We ran DFT-PBEsol on YGaN2 [I-42d, #122] and found that its calculated band gap is 2.36 eV.
When Mo2RhAl5 [P4/mmm, #123] is calculated with DFT-r2SCAN (remark: without LO-TO splitting), the highest zone-center phonon frequency is 375 cm-1.